| crystal | symmetry | theory | frequency of the lowest Γ-point optical mode (negative values denote imaginary frequencies) [1/cm] |
|---|---|---|---|
| Mg3GeO4 | Cmmm | PBE+D3(BJ) | 67.41 |